Relaxed structures from a DFT study of these cases:
- a 2-atom Pd cluster on bare wurtzite ZnO(10-10)
- a single Pd adatom on bare wurtzite ZnO(10-10)
- a 3-atom Pd cluster on bare wurtzite ZnO(10-10)
- a 4-atom Pd cluster on bare wurtzite ZnO(10-10)
- a 5-atom Pd cluster on bare wurtzite ZnO(10-10)
- a 6-atom Pd cluster on bare wurtzite ZnO(10-10)

They can include metastable forms and reference structures, such as a clean host or a free molecule. Learned potentials proposed many of the starting structures, and made any amorphous part.

A slab (O64Pd4Zn64, net moment 2 μB), relaxed in r2SCAN+rVV10 with the first 64 atoms held:
132
Lattice="12.9027 0 0 0 10.3924 0 0 0 27.8" pbc="T T F"
O 1.607 1.972 2
O 4.833 1.972 2
O 8.059 1.972 2
O 11.284 1.972 2
O 1.607 7.168 2
O 4.833 7.168 2
O 8.059 7.168 2
O 11.284 7.168 2
Zn 1.607 0.163 2.344
Zn 4.833 0.163 2.344
Zn 8.059 0.163 2.344
Zn 11.284 0.163 2.344
Zn 1.607 5.359 2.344
Zn 4.833 5.359 2.344
Zn 8.059 5.359 2.344
Zn 11.284 5.359 2.344
Zn 3.22 2.578 2.815
Zn 6.446 2.578 2.815
Zn 9.671 2.578 2.815
Zn 12.897 2.578 2.815
Zn 3.22 7.774 2.815
Zn 6.446 7.774 2.815
Zn 9.671 7.774 2.815
Zn 12.897 7.774 2.815
O 3.22 4.541 2.964
O 6.446 4.541 2.964
O 9.671 4.541 2.964
O 12.897 4.541 2.964
O 3.22 9.737 2.964
O 6.446 9.737 2.964
O 9.671 9.737 2.964
O 12.897 9.737 2.964
O 3.22 1.941 4.765
O 6.446 1.941 4.765
O 9.671 1.941 4.765
O 12.897 1.941 4.765
O 3.22 7.137 4.765
O 6.446 7.137 4.765
O 9.671 7.137 4.765
O 12.897 7.137 4.765
Zn 3.22 5.179 4.878
Zn 6.446 5.179 4.878
Zn 9.671 5.179 4.878
Zn 12.897 5.179 4.878
Zn 3.22 10.376 4.878
Zn 6.446 10.376 4.878
Zn 9.671 10.376 4.878
Zn 12.897 10.376 4.878
Zn 1.607 2.556 5.675
Zn 4.833 2.556 5.675
Zn 8.059 2.556 5.675
Zn 11.284 2.556 5.675
Zn 1.607 7.752 5.675
Zn 4.833 7.752 5.675
Zn 8.059 7.752 5.675
Zn 11.284 7.752 5.675
O 1.607 4.53 5.758
O 4.833 4.53 5.758
O 8.059 4.53 5.758
O 11.284 4.53 5.758
O 1.607 9.726 5.758
O 4.833 9.726 5.758
O 8.059 9.726 5.758
O 11.284 9.726 5.758
O 1.624 1.939 7.545
O 11.268 1.939 7.545
O 4.804 1.947 7.592
O 8.088 1.947 7.592
Zn 1.663 5.162 7.616
Zn 11.228 5.162 7.616
O 1.64 7.134 7.553
O 4.832 7.125 7.566
O 8.06 7.125 7.566
O 11.251 7.134 7.553
Zn 1.646 10.373 7.611
Zn 11.245 10.373 7.611
Zn 4.831 5.139 7.654
Zn 8.06 5.139 7.654
Zn 4.823 10.363 7.654
Zn 8.068 10.363 7.654
Zn 12.897 2.627 8.405
O 12.897 4.582 8.418
Zn 12.897 7.729 8.387
Zn 6.446 7.776 8.443
O 12.897 9.686 8.412
Zn 3.175 2.571 8.542
Zn 6.446 2.567 8.457
Zn 9.717 2.571 8.542
Zn 3.232 7.78 8.465
Zn 9.659 7.78 8.465
O 3.224 4.538 8.587
O 6.446 4.531 8.563
O 9.667 4.538 8.587
O 3.21 9.743 8.601
O 6.446 9.739 8.56
O 9.681 9.743 8.601
Zn 12.898 0.054 10.186
O 12.898 1.99 10.213
Zn 12.897 5.123 10.297
O 12.897 7.114 10.301
O 6.446 1.943 10.389
O 3.204 7.121 10.382
O 6.446 7.129 10.362
O 9.688 7.12 10.382
O 3.14 1.961 10.46
O 9.753 1.96 10.46
Zn 3.186 5.128 10.542
Zn 9.706 5.127 10.543
Zn 6.446 5.152 10.512
Zn 6.445 10.365 10.515
Zn 3.183 0.002 10.553
Zn 9.708 0.002 10.553
Zn 4.803 2.733 11
Zn 8.09 2.733 11
Zn 1.583 7.926 10.966
Zn 4.828 7.941 10.972
Zn 8.064 7.941 10.972
Zn 11.308 7.924 10.966
O 1.538 4.539 11.293
O 11.354 4.537 11.293
O 4.826 4.555 11.329
O 8.066 4.554 11.329
O 1.496 9.753 11.314
O 4.812 9.755 11.319
O 8.079 9.755 11.319
O 11.394 9.752 11.313
Zn 1.498 2.538 11.44
Zn 11.394 2.535 11.442
Pd 12.888 0.447 12.692
Pd 12.897 3.974 12.881
Pd 1.299 2.131 14.061
Pd 11.586 2.138 14.065

A slab (O64Pd4Zn64), relaxed in r2SCAN+rVV10 with the first 64 atoms held:
132
Lattice="12.9027 0 0 0 10.3924 0 0 0 27.8" pbc="T T F"
O 1.607 1.972 2
O 4.833 1.972 2
O 8.059 1.972 2
O 11.284 1.972 2
O 1.607 7.168 2
O 4.833 7.168 2
O 8.059 7.168 2
O 11.284 7.168 2
Zn 1.607 0.163 2.344
Zn 4.833 0.163 2.344
Zn 8.059 0.163 2.344
Zn 11.284 0.163 2.344
Zn 1.607 5.359 2.344
Zn 4.833 5.359 2.344
Zn 8.059 5.359 2.344
Zn 11.284 5.359 2.344
Zn 3.22 2.578 2.815
Zn 6.446 2.578 2.815
Zn 9.671 2.578 2.815
Zn 12.897 2.578 2.815
Zn 3.22 7.774 2.815
Zn 6.446 7.774 2.815
Zn 9.671 7.774 2.815
Zn 12.897 7.774 2.815
O 3.22 4.541 2.964
O 6.446 4.541 2.964
O 9.671 4.541 2.964
O 12.897 4.541 2.964
O 3.22 9.737 2.964
O 6.446 9.737 2.964
O 9.671 9.737 2.964
O 12.897 9.737 2.964
O 3.22 1.941 4.765
O 6.446 1.941 4.765
O 9.671 1.941 4.765
O 12.897 1.941 4.765
O 3.22 7.137 4.765
O 6.446 7.137 4.765
O 9.671 7.137 4.765
O 12.897 7.137 4.765
Zn 3.22 5.179 4.878
Zn 6.446 5.179 4.878
Zn 9.671 5.179 4.878
Zn 12.897 5.179 4.878
Zn 3.22 10.376 4.878
Zn 6.446 10.376 4.878
Zn 9.671 10.376 4.878
Zn 12.897 10.376 4.878
Zn 1.607 2.556 5.675
Zn 4.833 2.556 5.675
Zn 8.059 2.556 5.675
Zn 11.284 2.556 5.675
Zn 1.607 7.752 5.675
Zn 4.833 7.752 5.675
Zn 8.059 7.752 5.675
Zn 11.284 7.752 5.675
O 1.607 4.53 5.758
O 4.833 4.53 5.758
O 8.059 4.53 5.758
O 11.284 4.53 5.758
O 1.607 9.726 5.758
O 4.833 9.726 5.758
O 8.059 9.726 5.758
O 11.284 9.726 5.758
O 4.816 7.131 7.536
O 8.076 7.131 7.536
O 1.611 1.927 7.568
O 4.804 1.936 7.553
O 8.087 1.936 7.553
O 11.281 1.927 7.568
Zn 4.797 5.173 7.614
Zn 8.094 5.173 7.614
O 1.626 7.134 7.58
O 11.266 7.134 7.58
Zn 4.784 10.358 7.619
Zn 8.107 10.358 7.619
Zn 1.619 5.159 7.657
Zn 11.272 5.159 7.657
Zn 1.611 10.335 7.656
Zn 11.28 10.334 7.656
Zn 6.446 2.524 8.401
Zn 12.897 2.578 8.442
O 6.446 4.482 8.424
Zn 6.446 7.831 8.383
O 6.446 9.788 8.446
Zn 3.213 2.574 8.471
Zn 9.679 2.574 8.47
Zn 3.253 7.773 8.505
Zn 9.639 7.772 8.505
Zn 12.897 7.755 8.461
O 3.234 4.536 8.603
O 9.657 4.536 8.603
O 12.897 4.539 8.563
O 3.221 9.74 8.594
O 9.67 9.739 8.594
O 12.897 9.72 8.56
Zn 6.446 5.242 10.198
O 6.447 7.176 10.177
O 6.446 1.927 10.325
Zn 6.445 10.321 10.338
O 3.255 1.921 10.395
O 9.637 1.921 10.394
O 12.898 1.921 10.359
O 3.263 7.138 10.394
O 9.63 7.137 10.394
O 12.897 7.131 10.394
Zn 12.896 5.161 10.521
Zn 12.897 10.338 10.508
Zn 3.251 5.188 10.555
Zn 9.64 5.187 10.555
Zn 3.273 10.317 10.56
Zn 9.618 10.317 10.559
Zn 1.615 2.726 10.969
Zn 11.277 2.725 10.97
Zn 4.861 2.753 10.991
Zn 8.031 2.752 10.99
Zn 1.636 7.931 11.002
Zn 11.256 7.932 11.001
O 1.627 4.54 11.318
O 11.264 4.539 11.319
O 4.913 9.72 11.336
O 7.978 9.72 11.336
O 1.619 9.752 11.325
O 11.272 9.753 11.324
O 4.946 4.582 11.352
O 7.945 4.581 11.352
Zn 4.892 7.708 11.353
Zn 8 7.709 11.352
Pd 6.444 5.724 12.704
Pd 6.447 8.954 12.876
Pd 4.872 7.273 13.856
Pd 8.019 7.27 13.855

A slab (O64Pd4Zn64, net moment 2 μB), relaxed in r2SCAN+rVV10 with the first 64 atoms held:
132
Lattice="12.9027 0 0 0 10.3924 0 0 0 27.8" pbc="T T F"
O 1.607 1.972 2
O 4.833 1.972 2
O 8.059 1.972 2
O 11.284 1.972 2
O 1.607 7.168 2
O 4.833 7.168 2
O 8.059 7.168 2
O 11.284 7.168 2
Zn 1.607 0.163 2.344
Zn 4.833 0.163 2.344
Zn 8.059 0.163 2.344
Zn 11.284 0.163 2.344
Zn 1.607 5.359 2.344
Zn 4.833 5.359 2.344
Zn 8.059 5.359 2.344
Zn 11.284 5.359 2.344
Zn 3.22 2.578 2.815
Zn 6.446 2.578 2.815
Zn 9.671 2.578 2.815
Zn 12.897 2.578 2.815
Zn 3.22 7.774 2.815
Zn 6.446 7.774 2.815
Zn 9.671 7.774 2.815
Zn 12.897 7.774 2.815
O 3.22 4.541 2.964
O 6.446 4.541 2.964
O 9.671 4.541 2.964
O 12.897 4.541 2.964
O 3.22 9.737 2.964
O 6.446 9.737 2.964
O 9.671 9.737 2.964
O 12.897 9.737 2.964
O 3.22 1.941 4.765
O 6.446 1.941 4.765
O 9.671 1.941 4.765
O 12.897 1.941 4.765
O 3.22 7.137 4.765
O 6.446 7.137 4.765
O 9.671 7.137 4.765
O 12.897 7.137 4.765
Zn 3.22 5.179 4.878
Zn 6.446 5.179 4.878
Zn 9.671 5.179 4.878
Zn 12.897 5.179 4.878
Zn 3.22 10.376 4.878
Zn 6.446 10.376 4.878
Zn 9.671 10.376 4.878
Zn 12.897 10.376 4.878
Zn 1.607 2.556 5.675
Zn 4.833 2.556 5.675
Zn 8.059 2.556 5.675
Zn 11.284 2.556 5.675
Zn 1.607 7.752 5.675
Zn 4.833 7.752 5.675
Zn 8.059 7.752 5.675
Zn 11.284 7.752 5.675
O 1.607 4.53 5.758
O 4.833 4.53 5.758
O 8.059 4.53 5.758
O 11.284 4.53 5.758
O 1.607 9.726 5.758
O 4.833 9.726 5.758
O 8.059 9.726 5.758
O 11.284 9.726 5.758
O 1.618 1.92 7.531
O 11.273 1.93 7.54
O 4.798 1.943 7.58
O 8.052 1.935 7.565
Zn 4.84 5.138 7.648
Zn 1.637 5.161 7.629
Zn 11.264 5.163 7.625
O 1.617 7.137 7.564
O 4.842 7.121 7.558
O 8.063 7.124 7.565
O 11.276 7.135 7.559
Zn 1.6 10.352 7.639
Zn 4.829 10.365 7.64
Zn 8.061 10.354 7.643
Zn 11.289 10.358 7.637
Zn 8.065 5.144 7.651
Zn 0.008 2.616 8.395
Zn 9.681 2.589 8.442
Zn 12.896 7.747 8.439
Zn 3.236 7.767 8.445
Zn 6.448 7.779 8.44
Zn 3.166 2.573 8.52
Zn 6.426 2.563 8.454
O 12.897 4.576 8.494
Zn 9.67 7.757 8.459
O 3.226 4.537 8.554
O 6.456 4.525 8.557
O 9.683 4.549 8.584
O 3.215 9.729 8.557
O 6.444 9.739 8.561
O 9.68 9.719 8.563
O 12.891 9.702 8.56
O 0.013 1.948 10.194
O 9.628 1.933 10.327
O 3.241 7.093 10.35
Zn 0.015 0.034 10.434
O 6.42 1.934 10.379
O 3.131 1.97 10.421
Zn 0.013 5.099 10.417
O 6.449 7.125 10.351
O 9.708 7.114 10.387
O 12.871 7.115 10.368
Zn 3.248 0.023 10.462
Zn 3.209 5.097 10.516
Zn 9.735 5.124 10.548
Zn 6.453 5.155 10.503
Zn 6.444 10.361 10.52
Zn 9.623 10.374 10.471
Zn 4.776 2.73 10.999
Zn 8.035 2.767 10.978
Zn 1.618 7.832 10.972
Zn 4.835 7.939 10.973
Zn 8.068 7.907 10.98
Zn 11.296 7.966 11.003
Zn 11.289 2.521 11.122
O 1.588 4.545 11.32
O 4.849 4.549 11.322
O 8.083 4.578 11.325
O 1.629 9.676 11.28
O 4.817 9.749 11.325
O 8.057 9.72 11.331
Zn 1.465 2.638 11.447
O 11.353 4.47 11.355
O 11.274 9.8 11.367
Pd 1.353 0.627 12.937
Pd 11.735 0.833 13.04
Pd 12.463 3.427 13.079
Pd 0.316 1.885 14.867

A slab (O64Pd4Zn64), relaxed in PBEsol with the first 64 atoms held:
132
Lattice="12.9027 0 0 0 10.3924 0 0 0 27.8" pbc="T T F"
O 1.607 1.972 2
O 4.833 1.972 2
O 8.059 1.972 2
O 11.284 1.972 2
O 1.607 7.168 2
O 4.833 7.168 2
O 8.059 7.168 2
O 11.284 7.168 2
Zn 1.607 0.163 2.344
Zn 4.833 0.163 2.344
Zn 8.059 0.163 2.344
Zn 11.284 0.163 2.344
Zn 1.607 5.359 2.344
Zn 4.833 5.359 2.344
Zn 8.059 5.359 2.344
Zn 11.284 5.359 2.344
Zn 3.22 2.578 2.815
Zn 6.446 2.578 2.815
Zn 9.671 2.578 2.815
Zn 12.897 2.578 2.815
Zn 3.22 7.774 2.815
Zn 6.446 7.774 2.815
Zn 9.671 7.774 2.815
Zn 12.897 7.774 2.815
O 3.22 4.541 2.964
O 6.446 4.541 2.964
O 9.671 4.541 2.964
O 12.897 4.541 2.964
O 3.22 9.737 2.964
O 6.446 9.737 2.964
O 9.671 9.737 2.964
O 12.897 9.737 2.964
O 3.22 1.941 4.765
O 6.446 1.941 4.765
O 9.671 1.941 4.765
O 12.897 1.941 4.765
O 3.22 7.137 4.765
O 6.446 7.137 4.765
O 9.671 7.137 4.765
O 12.897 7.137 4.765
Zn 3.22 5.179 4.878
Zn 6.446 5.179 4.878
Zn 9.671 5.179 4.878
Zn 12.897 5.179 4.878
Zn 3.22 10.376 4.878
Zn 6.446 10.376 4.878
Zn 9.671 10.376 4.878
Zn 12.897 10.376 4.878
Zn 1.607 2.556 5.675
Zn 4.833 2.556 5.675
Zn 8.059 2.556 5.675
Zn 11.284 2.556 5.675
Zn 1.607 7.752 5.675
Zn 4.833 7.752 5.675
Zn 8.059 7.752 5.675
Zn 11.284 7.752 5.675
O 1.607 4.53 5.758
O 4.833 4.53 5.758
O 8.059 4.53 5.758
O 11.284 4.53 5.758
O 1.607 9.726 5.758
O 4.833 9.726 5.758
O 8.059 9.726 5.758
O 11.284 9.726 5.758
O 1.626 1.936 7.54
O 11.265 1.936 7.54
O 4.812 1.94 7.585
O 8.08 1.94 7.585
Zn 1.661 5.163 7.623
Zn 11.231 5.163 7.623
O 1.637 7.134 7.558
O 4.828 7.123 7.574
O 8.063 7.123 7.574
O 11.254 7.134 7.558
Zn 1.645 10.368 7.618
Zn 11.246 10.368 7.618
Zn 4.827 5.136 7.664
Zn 8.065 5.136 7.664
Zn 4.821 10.355 7.662
Zn 8.071 10.355 7.662
Zn 12.897 2.641 8.382
Zn 12.897 7.715 8.412
O 12.897 9.677 8.428
Zn 3.185 2.578 8.521
Zn 6.446 2.559 8.467
Zn 9.706 2.578 8.521
O 12.897 4.598 8.453
Zn 3.227 7.77 8.485
Zn 6.446 7.774 8.45
Zn 9.664 7.77 8.485
O 3.217 4.546 8.616
O 6.446 4.526 8.572
O 9.675 4.546 8.616
O 3.206 9.735 8.618
O 6.446 9.738 8.574
O 9.686 9.735 8.618
Zn 12.897 0.059 10.193
O 12.897 1.989 10.18
Zn 12.897 5.12 10.349
O 12.897 7.123 10.339
O 3.176 1.944 10.415
O 6.446 1.935 10.405
O 9.716 1.944 10.415
O 3.179 7.12 10.415
O 6.446 7.119 10.372
O 9.713 7.12 10.416
Zn 6.446 5.145 10.526
Zn 6.446 10.358 10.54
Zn 3.158 5.122 10.593
Zn 9.733 5.122 10.593
Zn 3.194 10.387 10.574
Zn 9.698 10.387 10.574
Zn 4.806 2.753 10.994
Zn 8.086 2.753 10.995
Zn 4.824 7.934 10.969
Zn 8.067 7.934 10.969
Zn 1.575 7.972 10.993
Zn 11.317 7.972 10.993
O 4.814 9.741 11.348
O 8.077 9.741 11.348
Zn 1.542 2.488 11.387
Zn 11.35 2.488 11.387
O 1.517 4.519 11.369
O 11.374 4.519 11.369
O 4.82 4.568 11.352
O 8.071 4.568 11.352
O 1.488 9.797 11.378
O 11.403 9.798 11.378
Pd 12.897 0.542 12.688
Pd 12.897 3.776 12.866
Pd 1.519 2.092 13.903
Pd 11.373 2.092 13.903

A slab (O64Pd4Zn64), relaxed in rev-vdW-DF2 with the first 64 atoms held:
132
Lattice="12.9027 0 0 0 10.3924 0 0 0 27.8" pbc="T T F"
O 1.607 1.972 2
O 4.833 1.972 2
O 8.059 1.972 2
O 11.284 1.972 2
O 1.607 7.168 2
O 4.833 7.168 2
O 8.059 7.168 2
O 11.284 7.168 2
Zn 1.607 0.163 2.344
Zn 4.833 0.163 2.344
Zn 8.059 0.163 2.344
Zn 11.284 0.163 2.344
Zn 1.607 5.359 2.344
Zn 4.833 5.359 2.344
Zn 8.059 5.359 2.344
Zn 11.284 5.359 2.344
Zn 3.22 2.578 2.815
Zn 6.446 2.578 2.815
Zn 9.671 2.578 2.815
Zn 12.897 2.578 2.815
Zn 3.22 7.774 2.815
Zn 6.446 7.774 2.815
Zn 9.671 7.774 2.815
Zn 12.897 7.774 2.815
O 3.22 4.541 2.964
O 6.446 4.541 2.964
O 9.671 4.541 2.964
O 12.897 4.541 2.964
O 3.22 9.737 2.964
O 6.446 9.737 2.964
O 9.671 9.737 2.964
O 12.897 9.737 2.964
O 3.22 1.941 4.765
O 6.446 1.941 4.765
O 9.671 1.941 4.765
O 12.897 1.941 4.765
O 3.22 7.137 4.765
O 6.446 7.137 4.765
O 9.671 7.137 4.765
O 12.897 7.137 4.765
Zn 3.22 5.179 4.878
Zn 6.446 5.179 4.878
Zn 9.671 5.179 4.878
Zn 12.897 5.179 4.878
Zn 3.22 10.376 4.878
Zn 6.446 10.376 4.878
Zn 9.671 10.376 4.878
Zn 12.897 10.376 4.878
Zn 1.607 2.556 5.675
Zn 4.833 2.556 5.675
Zn 8.059 2.556 5.675
Zn 11.284 2.556 5.675
Zn 1.607 7.752 5.675
Zn 4.833 7.752 5.675
Zn 8.059 7.752 5.675
Zn 11.284 7.752 5.675
O 1.607 4.53 5.758
O 4.833 4.53 5.758
O 8.059 4.53 5.758
O 11.284 4.53 5.758
O 1.607 9.726 5.758
O 4.833 9.726 5.758
O 8.059 9.726 5.758
O 11.284 9.726 5.758
O 1.628 1.936 7.561
O 4.814 1.942 7.607
O 8.078 1.942 7.607
O 11.263 1.936 7.561
Zn 1.661 5.153 7.647
Zn 11.23 5.153 7.647
O 1.637 7.136 7.579
O 4.829 7.126 7.596
O 8.063 7.126 7.596
O 11.254 7.136 7.579
Zn 1.647 10.355 7.643
Zn 11.245 10.356 7.643
Zn 4.828 5.129 7.689
Zn 8.064 5.129 7.689
Zn 4.824 10.348 7.688
Zn 8.068 10.348 7.688
Zn 12.897 2.614 8.443
Zn 6.446 2.55 8.528
O 12.897 4.588 8.503
Zn 12.897 7.707 8.468
Zn 3.228 7.759 8.542
Zn 6.446 7.761 8.511
Zn 9.664 7.759 8.543
O 12.897 9.681 8.49
Zn 3.187 2.566 8.577
Zn 9.704 2.566 8.577
O 6.446 4.529 8.633
O 6.446 9.738 8.637
O 3.217 4.547 8.673
O 9.674 4.547 8.673
O 3.208 9.736 8.675
O 9.683 9.736 8.675
Zn 12.897 0.037 10.282
O 12.897 1.982 10.264
Zn 12.897 5.092 10.412
O 12.897 7.112 10.406
O 3.174 1.943 10.489
O 6.446 1.936 10.482
O 9.718 1.943 10.489
O 3.185 7.118 10.488
O 6.446 7.119 10.45
O 9.706 7.118 10.489
Zn 6.446 5.134 10.607
Zn 6.446 10.349 10.62
Zn 3.163 5.112 10.67
Zn 9.728 5.112 10.67
Zn 3.194 10.375 10.65
Zn 9.697 10.374 10.65
Zn 4.803 2.728 11.146
Zn 8.088 2.728 11.146
Zn 1.571 7.932 11.136
Zn 4.826 7.915 11.12
Zn 8.066 7.915 11.121
Zn 11.32 7.933 11.136
Zn 1.541 2.486 11.498
Zn 11.35 2.487 11.498
O 1.516 4.522 11.477
O 11.375 4.522 11.477
O 4.821 4.562 11.475
O 8.07 4.562 11.475
O 4.814 9.742 11.47
O 8.078 9.742 11.471
O 1.491 9.781 11.484
O 11.401 9.781 11.484
Pd 12.898 0.527 12.831
Pd 12.897 3.779 13.024
Pd 1.569 2.082 14.03
Pd 11.324 2.081 14.03

A slab (O64Pd4Zn64, net moment 2 μB), relaxed in PBEsol with the first 64 atoms held:
132
Lattice="12.9027 0 0 0 10.3924 0 0 0 27.8" pbc="T T F"
O 1.607 1.972 2
O 4.833 1.972 2
O 8.059 1.972 2
O 11.284 1.972 2
O 1.607 7.168 2
O 4.833 7.168 2
O 8.059 7.168 2
O 11.284 7.168 2
Zn 1.607 0.163 2.344
Zn 4.833 0.163 2.344
Zn 8.059 0.163 2.344
Zn 11.284 0.163 2.344
Zn 1.607 5.359 2.344
Zn 4.833 5.359 2.344
Zn 8.059 5.359 2.344
Zn 11.284 5.359 2.344
Zn 3.22 2.578 2.815
Zn 6.446 2.578 2.815
Zn 9.671 2.578 2.815
Zn 12.897 2.578 2.815
Zn 3.22 7.774 2.815
Zn 6.446 7.774 2.815
Zn 9.671 7.774 2.815
Zn 12.897 7.774 2.815
O 3.22 4.541 2.964
O 6.446 4.541 2.964
O 9.671 4.541 2.964
O 12.897 4.541 2.964
O 3.22 9.737 2.964
O 6.446 9.737 2.964
O 9.671 9.737 2.964
O 12.897 9.737 2.964
O 3.22 1.941 4.765
O 6.446 1.941 4.765
O 9.671 1.941 4.765
O 12.897 1.941 4.765
O 3.22 7.137 4.765
O 6.446 7.137 4.765
O 9.671 7.137 4.765
O 12.897 7.137 4.765
Zn 3.22 5.179 4.878
Zn 6.446 5.179 4.878
Zn 9.671 5.179 4.878
Zn 12.897 5.179 4.878
Zn 3.22 10.376 4.878
Zn 6.446 10.376 4.878
Zn 9.671 10.376 4.878
Zn 12.897 10.376 4.878
Zn 1.607 2.556 5.675
Zn 4.833 2.556 5.675
Zn 8.059 2.556 5.675
Zn 11.284 2.556 5.675
Zn 1.607 7.752 5.675
Zn 4.833 7.752 5.675
Zn 8.059 7.752 5.675
Zn 11.284 7.752 5.675
O 1.607 4.53 5.758
O 4.833 4.53 5.758
O 8.059 4.53 5.758
O 11.284 4.53 5.758
O 1.607 9.726 5.758
O 4.833 9.726 5.758
O 8.059 9.726 5.758
O 11.284 9.726 5.758
O 1.619 1.921 7.534
O 11.271 1.93 7.542
O 4.796 1.942 7.583
O 8.049 1.934 7.567
Zn 1.636 5.161 7.635
Zn 11.266 5.162 7.63
O 1.615 7.139 7.569
O 4.84 7.121 7.562
O 8.065 7.123 7.57
O 11.278 7.136 7.564
Zn 1.599 10.351 7.644
Zn 4.828 10.363 7.645
Zn 8.059 10.352 7.647
Zn 11.29 10.357 7.643
Zn 4.84 5.137 7.653
Zn 8.068 5.142 7.657
Zn 0.008 2.618 8.398
Zn 9.678 2.591 8.445
Zn 6.448 7.777 8.447
Zn 3.166 2.574 8.531
Zn 6.424 2.563 8.46
O 12.896 4.58 8.511
Zn 12.896 7.747 8.455
Zn 3.234 7.768 8.456
Zn 9.672 7.753 8.47
O 3.226 4.54 8.566
O 6.457 4.526 8.567
O 9.686 4.551 8.601
O 3.214 9.731 8.571
O 6.444 9.738 8.57
O 9.68 9.718 8.572
O 12.891 9.704 8.578
O 0.012 1.95 10.195
O 9.616 1.929 10.329
O 6.416 1.929 10.389
O 3.127 1.973 10.436
Zn 0.017 5.094 10.442
O 3.24 7.092 10.367
O 6.449 7.119 10.362
O 9.711 7.108 10.406
O 12.871 7.115 10.392
Zn 0.015 0.039 10.457
Zn 3.256 0.028 10.48
Zn 3.21 5.095 10.534
Zn 6.456 5.152 10.52
Zn 6.444 10.358 10.534
Zn 9.609 10.372 10.479
Zn 9.739 5.117 10.574
Zn 4.774 2.744 10.992
Zn 8.027 2.78 10.97
Zn 1.62 7.845 10.983
Zn 8.067 7.916 10.975
Zn 4.837 7.951 10.968
Zn 11.294 7.977 11.012
Zn 11.28 2.512 11.115
O 1.593 4.549 11.345
O 4.852 4.556 11.348
O 1.637 9.688 11.312
O 11.36 4.464 11.392
O 8.085 4.582 11.355
O 8.053 9.722 11.358
O 4.821 9.754 11.351
O 11.261 9.81 11.393
Zn 1.454 2.641 11.467
Pd 1.324 0.621 12.942
Pd 11.721 0.813 13.033
Pd 12.431 3.39 13.08
Pd 0.27 1.852 14.865

A slab (O64Pd4Zn64, net moment 2 μB), relaxed in rev-vdW-DF2 with the first 64 atoms held:
132
Lattice="12.9027 0 0 0 10.3924 0 0 0 27.8" pbc="T T F"
O 1.607 1.972 2
O 4.833 1.972 2
O 8.059 1.972 2
O 11.284 1.972 2
O 1.607 7.168 2
O 4.833 7.168 2
O 8.059 7.168 2
O 11.284 7.168 2
Zn 1.607 0.163 2.344
Zn 4.833 0.163 2.344
Zn 8.059 0.163 2.344
Zn 11.284 0.163 2.344
Zn 1.607 5.359 2.344
Zn 4.833 5.359 2.344
Zn 8.059 5.359 2.344
Zn 11.284 5.359 2.344
Zn 3.22 2.578 2.815
Zn 6.446 2.578 2.815
Zn 9.671 2.578 2.815
Zn 12.897 2.578 2.815
Zn 3.22 7.774 2.815
Zn 6.446 7.774 2.815
Zn 9.671 7.774 2.815
Zn 12.897 7.774 2.815
O 3.22 4.541 2.964
O 6.446 4.541 2.964
O 9.671 4.541 2.964
O 12.897 4.541 2.964
O 3.22 9.737 2.964
O 6.446 9.737 2.964
O 9.671 9.737 2.964
O 12.897 9.737 2.964
O 3.22 1.941 4.765
O 6.446 1.941 4.765
O 9.671 1.941 4.765
O 12.897 1.941 4.765
O 3.22 7.137 4.765
O 6.446 7.137 4.765
O 9.671 7.137 4.765
O 12.897 7.137 4.765
Zn 3.22 5.179 4.878
Zn 6.446 5.179 4.878
Zn 9.671 5.179 4.878
Zn 12.897 5.179 4.878
Zn 3.22 10.376 4.878
Zn 6.446 10.376 4.878
Zn 9.671 10.376 4.878
Zn 12.897 10.376 4.878
Zn 1.607 2.556 5.675
Zn 4.833 2.556 5.675
Zn 8.059 2.556 5.675
Zn 11.284 2.556 5.675
Zn 1.607 7.752 5.675
Zn 4.833 7.752 5.675
Zn 8.059 7.752 5.675
Zn 11.284 7.752 5.675
O 1.607 4.53 5.758
O 4.833 4.53 5.758
O 8.059 4.53 5.758
O 11.284 4.53 5.758
O 1.607 9.726 5.758
O 4.833 9.726 5.758
O 8.059 9.726 5.758
O 11.284 9.726 5.758
O 1.618 1.925 7.559
O 4.798 1.946 7.606
O 8.051 1.937 7.59
O 11.274 1.933 7.567
O 1.616 7.139 7.589
O 4.841 7.123 7.584
O 8.063 7.125 7.592
O 11.277 7.136 7.585
Zn 4.84 5.129 7.677
Zn 8.065 5.134 7.682
Zn 1.637 5.15 7.657
Zn 11.265 5.151 7.654
Zn 1.603 10.344 7.665
Zn 8.057 10.344 7.671
Zn 11.287 10.349 7.665
Zn 4.831 10.355 7.669
Zn 0.008 2.596 8.472
Zn 6.426 2.551 8.522
Zn 9.679 2.578 8.507
Zn 9.671 7.741 8.527
Zn 12.897 7.734 8.508
Zn 3.234 7.755 8.514
Zn 6.447 7.766 8.508
Zn 3.168 2.561 8.589
O 3.226 4.54 8.624
O 6.456 4.528 8.629
O 12.897 4.575 8.566
O 3.216 9.731 8.626
O 6.444 9.74 8.633
O 9.678 9.719 8.628
O 12.892 9.706 8.623
O 9.684 4.553 8.657
O 0.014 1.95 10.296
O 9.625 1.929 10.41
O 3.239 7.093 10.441
O 6.449 7.12 10.441
Zn 0.016 0.023 10.516
O 6.418 1.93 10.468
O 3.125 1.97 10.511
Zn 0.016 5.082 10.508
O 9.707 7.11 10.479
O 12.872 7.114 10.459
Zn 3.252 0.012 10.551
Zn 3.21 5.085 10.61
Zn 6.454 5.14 10.599
Zn 9.735 5.109 10.649
Zn 6.443 10.348 10.617
Zn 9.615 10.359 10.552
Zn 4.772 2.721 11.142
Zn 8.033 2.754 11.123
Zn 1.618 7.821 11.127
Zn 4.835 7.928 11.118
Zn 8.066 7.896 11.126
Zn 11.296 7.95 11.153
Zn 11.282 2.504 11.254
O 1.627 9.685 11.419
O 11.361 4.473 11.496
O 1.59 4.555 11.457
O 4.85 4.553 11.467
O 8.084 4.577 11.473
O 8.059 9.723 11.475
O 4.816 9.752 11.469
O 11.273 9.805 11.496
Zn 1.461 2.634 11.597
Pd 1.345 0.603 13.102
Pd 11.708 0.797 13.199
Pd 12.428 3.418 13.245
Pd 0.285 1.861 15.049
